crystal & symmetry & functional & result \\
\hline
Zn$_3$Ga$_2$Cr$_{12}$Se$_{24}$ & I-4m2 & r2SCAN meta-GGA & DOS effective mass m$_d$* of the conduction band 0.14 m_e; effective conduction band density of states (300 K) 1.3e+18 cm⁻³; separation between the lowest conduction band and the next one of the same spin 0.75 eV; ΔE from CBM to opposite-spin CBM 0.43 eV; effective mass (holes) 6.0 m_e; m$_h$* (DOS) 5.3 m_e \\
CaFe2O4 & Pmmn & r2SCAN+U & DOS effective mass m$_d$* of the conduction band 4.2 m_e; effective conduction band density of states (300 K) 2.2e+20 cm⁻³; separation between the lowest conduction band and the next one of the same spin 0.08 eV; effective mass (holes) 1.9 m_e; m$_h$* (DOS) 3.6 m_e; effective density of states at the valence band edge at 300 K 1.7e+20 cm⁻³ \\